{"compound": "Mn2Hg2SeTe3", "space_group": "Cm", "system": "on the lattice of Zn2Hg2SeTe3", "method": "PBEsol+DMFT", "long-time d-shell moment in the paramagnet (maximum over sites) [Bohr magnetons]": 4.346, "max. instantaneous d moment [Bohr magnetons]": 4.399}
{"compound": "Cu2ZnSiO2Se2", "space_group": "Fmm2", "system": "at 8 GPa", "method": "PBEsol", "density of states N(E) averaged over approximately E_F ± 0.2 eV [states/eV per atom]": 0.152}
{"compound": "Li2HfF6", "space_group": "P-31m", "method": "QSGW", "remark": "doubtful: the step to a band edge, which was taken from another method's bands, may not hold here", "computed electronic band gap [eV]": 13.73}
{"compound": "RbLiPtF6", "space_group": "P312", "method": "SevenNet-0 (machine-learned potential)", "C44 [GPa]": 11.74, "Poisson's ratio ν_H in the Hill approximation": 0.317, "polycrystalline longitudinal elastic wave velocity v_l [km s⁻¹]": 3.050, "shear sound speed (polycrystalline) [km s⁻¹]": 1.578, "Debye temperature from elastic constants [K]": 204.3}
{"compound": "CsTlHg2Sb2", "space_group": "P-3m1", "method": "r²SCANh", "computed lowest direct bandgap [eV]": 0.193}
{"compound": "Mn2CoGe", "space_group": "P4/mmm", "system": "+3% (001) biaxial strain, out-of-plane dimension fixed", "method": "HSE06", "remark": "doubtful: it relaxed to a cell whose proportions differ from the given one's by over 8%", "density of states N(E) averaged over approximately E_F ± 0.2 eV [states/eV per atom]": 0.255, "degree of spin polarisation around E_F [%]": 0.35, "maximum spin magnetic moment on a single atom [Bohr magnetons]": 4.312, "energy relative to the unstrained structure [meV per atom]": 14.10, "average in-plane normal stress (+ tensile, − compressive) [GPa]": 5.185}
{"compound": "WSn3S4Se4", "space_group": "R3m", "method": "r2SCAN", "a-axis lattice constant [Å]": 7.585, "unit cell dimension c [Å]": 18.21, "crystallographic density D_x [g/cc]": 5.404, "average nearest-neighbour interatomic distance [Å]": 2.539}
{"compound": "Ga4Se3S", "space_group": "Pm", "method": "HSE06+D3", "average volume per atom [Å³/atom]": 24.4}
{"compound": "LiTaS3", "space_group": "Pnma", "method": "PBEsol", "computed electronic band gap [eV]": 0.28}
{"compound": "Zr2WGe2", "space_group": "P4/mbm", "method": "HSE12s", "computed electronic band gap [eV]": 0.00}
{"compound": "VCoGe", "space_group": "F-43m", "method": "PBEsol+DMFT", "long-time d-shell moment in the paramagnet (maximum over sites) [Bohr magnetons]": 0.033, "max. instantaneous d moment [Bohr magnetons]": 1.847}
{"compound": "Y2ScAlO6", "space_group": "R-3", "system": "uniaxially strained by +0.8% along [0001]", "method": "TPSS", "computed lowest direct bandgap [eV]": 4.680}